## GaFeVC (space group P63mc, no. 186)
MACE-MPA-0 (machine-learned potential) results
bulk modulus: 153 GPa

## Th2NAsO (space group Cm, no. 8)
r2SCAN+rVV10 results
volume: 20 Å³ per atom

## In2Au2Fe (space group P-3m1, no. 164)
LDA results
density of states within about 0.2 eV of the Fermi level: 0.879 states/eV per atom
spin polarisation near the Fermi level: -70.77 %
largest spin moment on one atom: 3.034 μB

## Mn2Co3Sn (space group P-3m1)
HSE06 results
calculated band gap: 0.0 eV

## Al6NiRu5 (space group Cmmm, no. 65)
PET-OMat-S (machine-learned potential) results
volume: 13 Å³ per atom

## Bi2ZnSe4 (space group R3m, no. 160)
r2SCAN0 results
calculated smallest direct gap: 1.878 eV

## Zn2HgTe3 (space group Imm2, no. 44)
SG4 results
bulk modulus: 47 GPa

## sodium aluminum tungstate (space group P-3m1, no. 164)
r2SCAN results
remark: doubtful
electron effective mass: 2.57 electron masses

## Ni2MoW (space group P4/mmm, no. 123)
MS2 results
remark: doubtful
mean Fermi velocity: 3.632 10⁵ m/s

## In2AgAsS2 (space group I-4m2, no. 119)
PET-MAD-S 1.6+D3(BJ) (machine-learned potential) results
lowest optical phonon at the zone centre (negative if imaginary): 31.89 cm⁻¹

## Ni9FeNb2 (space group P4/mmm, no. 123)
PBEsol results
formation energy: -0.2 eV per atom

## CdRb2GeSe4 (space group I-4, no. 82)
HSE06 results
calculated smallest direct gap: 2.522 eV
median energy of the optical transitions: 6.306 eV

## MgGe2O5 (space group P-1, no. 2)
GW (G0W0@HSE06) results
calculated smallest direct gap: 5.840 eV

## Au2AgCu2In (space group P-6m2)
LDA results
calculated band gap: 0.0 eV

## CrTe2F (space group R-3m)
PBEsol results
lattice constant a: 3.989 Å
lattice constant c: 21.50 Å
density: 5.486 g/cm³
mean distance to the nearest neighbour: 2.362 Å

## Cu3Au-type Ir3Ti, under 6 GPa
AM05 results
density of states within about 0.2 eV of the Fermi level: 0.673 states/eV per atom
mean Fermi velocity: 4.902 10⁵ m/s

## YSO (space group P1, no. 1)
HSE06 results
electron effective mass: 0.92 electron masses

## PtZnF6 (space group P-31c, no. 163)
PBEsol results
remark: doubtful
hole mass (harmonic mean over directions): 5.374 m_e

## L12 Pd3Fe (space group Pm-3m, no. 221), under 2.5 GPa
EAM (force field) results
volume: 14 Å³ per atom

## ZrSi3C2Ge2 (space group P-4m2, no. 115)
r2SCAN results
volume: 15 Å³ per atom

## NiCo2Ir12 (space group I4/m, no. 87), biaxially strained by +1.6% in the (001) plane
r2SCAN results
density of states within about 0.4 eV of the Fermi level: 0.969 states/eV per atom
spin polarisation near the Fermi level: -9.71 %
largest spin moment on one atom: 2.014 μB

## carbon diselenide (space group P42/mnm, no. 136), under 2 GPa
mTASK results
calculated band gap: 2.7 eV

## InGa2P2Sb (space group Imm2), +0.5% biaxial strain in the (010) plane
r2SCAN results
energy relative to the unstrained cell: 0.497 meV/atom
mean in-plane stress, positive in tension: 0.708 GPa

## xenon (space group P63/mmc, no. 194)
r2SCAN+D3(BJ) results
onset of strong absorption (10 per μm): 7.703 eV
reflectance at 589 nm: 4.711 %
refractive index at 589 nm: 1.554
extinction coefficient at 589 nm: 0.000
refractive index at 193 nm: 1.805
extinction coefficient at 193 nm: 0.000
experiment: Xe (solid, Fm-3m): refractive index = 1.49 (at 488 nm, 60 K)